Simulation summary

Crystal, Space group, System, Functional, Surface energy γ [J m-2], experiment
Ti2InN MAX phase, -, "(10-11) surface, terminated by a half layer of N, with In beneath", r2SCAN, 1.7, -
titanite-type CaAlTaO5, -, "(110) surface, O-terminated, with Ca beneath", r2SCAN, 1.1, -
Y2AgAu3Al4, P-4m2, "(001) surface, ending in half a plane of AgAu over Al", r2SCAN, 1.4, -
ZrPdSi, #62, "(210) surface, Si-terminated, with Zr beneath", r2SCAN, 1.8, -
Heusler Cu2HfAl, Fm-3m, "(100) surface, ending in half a plane of Cu over HfAl", r2SCAN, 2.2, -
ThAu, Cmcm, "(110) surface, ending in Th over Au", r2SCAN, 1.4, -
C6H4CuN5, P-1, "(122) surface, ending in CuN over N", r2SCAN+rVV10, 0.2, -
Ba2TiS4, Pnma, "(010) surface, ending in S over Ba2TiS2", r2SCAN+rVV10, 0.5, -
Cu2SiSeS2, Imm2, "(010) surface, ending in Cu over S", r2SCAN, 0.4, -
BaTiSe3, #194, "(21-30) surface, terminated by a half layer of Se, with Se (out of BaSe), Ba (out of BaSe), a half layer of Se and 2 Ti beneath", r2SCAN+rVV10, 0.5, -
Ta6MoPt, #139, "(001) surface, terminated by a half layer of MoPt, with 2 Ta beneath", r2SCAN, 2.9, -
Mg3Nb2O8, #64, "(010) surface, O-terminated, with MgNb beneath", r2SCAN, 1.4, -
zinc-blende CdO, -, "(110) surface, CdO-terminated, with CdO beneath", r2SCAN, 0.9, "CdO (Fm-3m): mean surface energy = 0.5 J/m² (rough surface enthalpy from heat of dissolution of powder, heat of solution calorimetry)"
P2S7, #14, "(110) surface, terminated by S (out of PS), with S, S, P (out of PS) and S beneath", r2SCAN+rVV10, 0.1, -
Sc5O7, #12, "(010) surface, Sc5O7-terminated, with Sc5O7 beneath", r2SCAN, 2.0, -
MnP-type MoAs, #62, "(101) surface, As-terminated, with As and Mo beneath", r2SCAN, 1.1, -
BaFe2(P2O7)F2, #59, "(021) surface, terminated by O (out of OF), with 2 O, F (out of OF) and P beneath", r2SCAN+U, 0.7, -
VP2O7, #43, "(010) surface, O-terminated, with P beneath", r2SCAN+U, 0.8, -
Ca2Fe7O11, #12, "(001) surface, terminated by a half layer of O, with Fe and O beneath", r2SCAN, 1.4, -
Ti4TaN4, #87, "(101) surface, Ti-terminated, with N and Ti beneath", r2SCAN, 2.6, -
AgGaGeSe4, #82, "(100) surface, terminated by a half layer of Se, with a half layer of Se and AgGaGe beneath", r2SCAN+rVV10, 0.6, -
TaCoGe, #62, "(210) surface, Ge-terminated, with Ta beneath", r2SCAN, 2.2, -
Pd2B, Pnnm, "(010) surface, ending in Pd over B", r2SCAN, 1.7, -
MoFe2B4, Immm, "(001) surface, ending in Fe over B", r2SCAN, 2.2, -
YCoC, P42/mmc, "(001) surface, ending in half a plane of Y over CoC", r2SCAN, 2.2, -
YFeRh4Ga2, #123, "(112) surface, terminated by 2 Rh, with YFeGa2 beneath", r2SCAN, 1.6, -
BaPd2Sb2, #139, "(101) surface, terminated by a half layer of Ba, with Pd beneath", r2SCAN+rVV10, 0.9, -
Y3Zn4Ga4, Immm, "(121) surface, ending in Zn over Ga", r2SCAN, 1.2, -
LuCr4Al8, #139, "(110) surface, terminated by a half layer of Cr, with 2 Al beneath", r2SCAN, 1.8, -
Ca2Bi2O5, P-1, "(100) surface, ending in Bi over O", r2SCAN, 0.4, -
cristobalite-type BAsO4, I-4, "(100) surface, ending in O over O", r2SCAN, 0.7, -
ZnSO4·H2O, C2/c, "(011) surface, ending in O over 2 O", r2SCAN, 0.4, -